DFT results

At the HSE06 hybrid DFT level, the Al_Si defect in an a-HfO2/a-SiO2 stack between TiN(001) electrodes with 1.7 surplus O/nm² (9.9 Å from the electrode's outer plane at interface 2 (with the amorphous SiO2) and 0.9 Å from the boundary between the oxides, in the amorphous SiO2, at a site bonded to 4 O, 8.6×10¹³ per cm²) (remark: one site in one model; includes a wider rearrangement of the stack; a lone defect's would differ; a hybrid's energy for a metal is a doubtful reference; not checked against measurements) shows a formation energy at the electrode's Fermi level (against fcc Al and Si) of -2.29 eV. According to r2SCAN meta-GGA, N doping on the O site in an amorphous HfO2 capacitor stack with Pt(111) electrodes on both sides (in amorphous HfO2, 8.9 Å from the outermost electrode layer at interface 1, site with 4 Hf nearest neighbours, areal density 9.9×10¹³ cm⁻²) (remark: one site in one model; includes a wider rearrangement of the stack; not checked against measurements) has a formation energy at the Fermi energy of the electrode, using N2 and O2 molecules as chemical potential references of 4.63 eV. According to HSE06 hybrid DFT, Al on Hf's site in a stack of monoclinic HfO2(010) between TiN(001) electrodes with 7.5 more O per nm² (interface #1, 8.5 Å from the electrode's outermost atomic layer, in the monoclinic phase of HfO2, CN = 7 (O), 9.4×10¹³/cm²) (remark: one site in one model; far spins add noise; a hybrid's energy for a metal is a doubtful reference; not checked against measurements) has an E_f at the electrode Fermi level, relative to fcc Al and hcp Hf of 2.75 eV. At the r2SCAN meta-GGA level, oxygen vacancy defect in an amorphous Ta2O5 capacitor with top and bottom TiN(001) electrodes and 5.2 more oxygen atoms per nm² (in amorphous Ta2O5, 6.8 Å from the outermost electrode layer at interface 2, site with 2 Ta nearest neighbours, areal density 8.6×10¹³ cm⁻²) (remark: one site in one model; includes a wider rearrangement of the stack; a lone defect's would differ; not checked against measurements) shows a defect formation energy at the electrode Fermi level, referenced to O2 molecules of 3.37 eV, a scavenging energy to move this site's O into the electrode (negative if favourable), on an inner site of the electrode's N, which is pushed towards the interface or into it of 3.53 eV, an E_scav(O), this site → pre-existing V_N in the electrode (negative = exothermic) of -1.35 eV and an E(O moved to nearer interface) − E(O at this site) of 0.45 eV.